1. one Zr atom on free-standing graphene with a single C vacancy: RPBE on r2SCAN+rVV10 geometries (remark: the same calculation in r2SCAN+rVV10 missed its lab check) E_bind at the most favourable binding site, free-atom reference, positive when bound 7.86 eV, energy at the penetration transition state, referenced to the free atom -3.01 eV, lowest-energy-site energy with respect to an adatom on the pristine monolayer -6.47 eV, energy change from an adatom on the pristine sheet to the transition state for crossing the sheet -1.62 eV
2. copper (Cu) (Fm-3m, No. 225), In-Pd pair (In on Cu's site and Pd on Cu's site), separated by 2.63 Å, their lattice sites by 2.53 Å, 4 host atoms adjacent to both, 108-site supercell: RPBE on rescaled r2SCAN geometries (remark: the same calculation in r2SCAN missed its lab check on indium's pairs in Cu and Ag) binding energy E_b (positive values indicate an attractive interaction) 0.101 eV